First-principles data

## Zn₅S₃Se₂(112̄0) slab (R3m), 5.8 Å film
PBEsol results
mean distance to the nearest neighbour: 2.303 Å
distance between the film's outermost nuclei: 4.365 Å
shortest distance between two atoms: 2.240 Å

## S (P3₁21), neutral oxygen at an interstitial site, 24-atom cell
PBEsol results
largest shift of a host atom: 0.814 Å